columbite-type magnesium metavanadate by hybrid DFT (HSE06) -> calculated minimum direct band gap 3.61 eV